Relaxed structures from a DFT study of the gas-phase abstraction Sc(Me-amd)3 + H → Sc(CH3NC(CH3)NCH2)(Me-amd)2 + H2; Me-amd: N,N'-dimethylacetamidinate

They can include metastable forms and fragments. Learned potentials proposed many of the starting structures.

The reactants' complex (12 C, 28 H, 6 N and 1 Sc atoms, doublet), relaxed in ωB97X-D3(BJ):
47
pbc="F F F"
Sc 0.004 -0.303 0.042
C 0.057 2.661 1.77
H -0.873 3.221 1.556
H 0.825 3.024 1.07
H 0.39 2.941 2.787
N -0.084 1.233 1.602
C -1.016 0.54 2.249
C -1.945 1.141 3.275
H -2.126 0.435 4.098
H -1.55 2.077 3.689
H -2.917 1.354 2.8
N -1.108 -0.73 1.868
C -2.129 -1.606 2.395
H -3.151 -1.199 2.282
H -1.976 -1.837 3.467
H -2.097 -2.559 1.848
C 2.441 1.556 -1.491
H 3.244 1.33 -2.218
H 1.655 2.098 -2.039
H 2.857 2.255 -0.74
N 1.864 0.366 -0.911
C 2.56 -0.423 -0.098
C 4.013 -0.197 0.245
H 4.541 -1.154 0.357
H 4.524 0.405 -0.516
H 4.079 0.335 1.208
N 1.843 -1.397 0.454
C 2.398 -2.255 1.475
H 2.832 -1.695 2.324
H 1.595 -2.887 1.881
H 3.181 -2.929 1.081
C -0.853 -2.809 -2.125
H -0.41 -3.521 -1.413
H -0.189 -2.776 -3.008
H -1.825 -3.227 -2.446
N -0.991 -1.527 -1.471
C -1.373 -0.44 -2.127
C -1.742 -0.433 -3.591
H -2.033 -1.43 -3.943
H -0.875 -0.098 -4.183
H -2.566 0.268 -3.781
N -1.342 0.674 -1.395
C -1.576 1.968 -1.992
H -0.899 2.185 -2.84
H -2.613 2.09 -2.355
H -1.407 2.744 -1.23
H -3.237 0.528 0.093
